{"compound": "Li3ReO5", "space_group": "P-1, #2", "method": "r²SCAN", "average effective mass of the heavier carrier [mₑ]": 5.47, "electron–hole mass asymmetry (larger mean mass divided by smaller)": 1.54}
{"compound": "Tl3OBr", "space_group": "Pmma, #51", "method": "r²SCAN+rVV10", "average effective mass of the heavier carrier [mₑ]": 0.40}
{"compound": "RbSnIBr2", "space_group": "P4/mbm, #127", "method": "r²SCAN+rVV10", "average effective mass of the heavier carrier [mₑ]": 0.13}